Simulation summary

Rh7Al (space group Fm-3m) by optB86b-vdW → bulk modulus K 259 GPa
TeOF2 (space group Pca21) by HSE06+D3(BJ) → softest optical mode frequency at q = 0 (negative if unstable) 28.83 cm⁻¹
LaSrMgIn (space group F-43m) by vdW-DF-cx → D(E) averaged from about 0.2 eV below to about 0.2 eV above EF 0.662 states/eV per atom, mean Fermi velocity ⟨vF⟩ 3.302 10⁵ m/s
GaAl4N5 (space group Imm2) by GGA-PBEsol → formation energy per atom -1.32 eV/atom
IrSbP (space group P21/c), +3% biaxial strain in the (001) plane by DD-RSH-CAM+SOC → theoretical VBM–CBM gap 0.94 eV
Y2MgAl (space group P4/mmm), at the lattice parameters of Y2ZnAl by GGA-PBEsol → theoretical VBM–CBM gap 0.00 eV
AgHg2InSe2S2 (space group Fmm2) by HSE → formation energy per atom -0.40 eV/atom
Hg4Zn2S3Se3 (space group P3m1), biaxial ε∥ = -1.5%, (0001) plane by r²SCAN (remark: without LO-TO splitting) → highest-frequency Γ mode without LO–TO splitting 322 cm⁻¹
CsRbTeSe (space group P3m1) by HSE → theoretical VBM–CBM gap 1.59 eV
LuInSb2O8 (space group Cm) by LC-ωPBE → theoretical VBM–CBM gap 9.00 eV
KNaSnPbBr6 (space group R3) by r²SCAN → me* 0.70 m₀
BeHgZn2Te4 (space group P-4m2) by r²SCAN+D4 (remark: doubtful: it includes the strain energy of another functional's geometry) → formation energy per atom -0.41 eV/atom